Calculated properties

When MoGa (Pnma) is calculated with r2SCAN, the density is 9.036 g/cm³, the mean distance to the nearest neighbour is 2.567 Å, the lattice constant a is 6.033 Å, the lattice constant b is 3.990 Å, the lattice constant c is 5.060 Å and the shortest distance from Mo to another atom is 2.567 Å.
When Bi₂Si₃O₉ (P6₃/m) (+2.4% strain applied along the [11̄00] axis) is calculated with r2SCAN, the hole mass (harmonic mean over directions) is 2.114 m_e, the energy relative to the unstrained cell is 2.708 meV/atom and the uniaxial stress, positive in tension is 2.843 GPa.